With DFT (r2SCAN), we obtain for SrZnF5 (strontium zinc fluoride) (C2/c) an avg. Bader vol. (Sr) of 17.0 Å^3, an avg. Bader vol. (Zn) of 7.4 Å^3 and an avg. Bader vol. (F) of 16.6 Å^3.
Calculations on Ni2RhPt9 (P4/mmm) with DFT (r2SCAN) yield an avg. Bader vol. (Ni) of 9.9 Å^3, an avg. Bader vol. (Rh) of 13.3 Å^3 and an avg. Bader vol. (Pt) of 15.7 Å^3.
With DFT (r2SCAN), we obtain for intermetallic Au2PdGa (P4/mmm) an avg. Bader vol. (Au) of 18.2 Å^3, an avg. Bader vol. (Pd) of 15.8 Å^3 and an avg. Bader vol. (Ga) of 12.5 Å^3.
With r2SCAN+rVV10, we obtain for PtOCl3 (P2/c) an avg. Bader vol. (Pt) of 14.5 Å^3, an avg. Bader vol. (O) of 13.2 Å^3 and an avg. Bader vol. (Cl) of 27.1 Å^3.
Calculations on intermetallic Ba3Ga2Sn4 (C2/m) with DFT (r2SCAN) yield an avg. Bader vol. (Ba) of 30.3 Å^3, an avg. Bader vol. (Ga) of 28.0 Å^3 and an avg. Bader vol. (Sn) of 38.0 Å^3.
With r2SCAN+rVV10, we obtain for La3IrAs (lanthanum iridium arsenide) (Cmcm) an avg. Bader vol. (La) of 25.8 Å^3, an avg. Bader vol. (Ir) of 33.6 Å^3 and an avg. Bader vol. (As) of 34.9 Å^3.
With DFT (r2SCAN), we obtain for intermetallic BaCuZnSn2 (I-4m2) an avg. Bader vol. (Ba) of 27.3 Å^3, an avg. Bader vol. (Cu) of 18.8 Å^3, an avg. Bader vol. (Zn) of 18.7 Å^3 and an avg. Bader vol. (Sn) of 29.5 Å^3.
Calculations on Ti3NbAu2C2 (titanium niobium gold carbide) (P3m1) with DFT (r2SCAN) yield an avg. Bader vol. (Ti) of 9.3 Å^3, an avg. Bader vol. (Nb) of 13.2 Å^3, an avg. Bader vol. (Au) of 23.3 Å^3 and an avg. Bader vol. (C) of 12.6 Å^3.